r2SCAN+SOC gives a scandium dopant on a tantalum site in TiTaV2Ge2 [P4mm, #99] (1 in 4) a substitution energy of -0.74 eV. r2SCAN+SOC predicts that a zinc dopant on a copper site in NiCuAl2 [Fm-3m, #225] (1 in 8) (remark: doubtful: it includes the strain energy of another functional's geometry) has a substitution energy of 0.89 eV.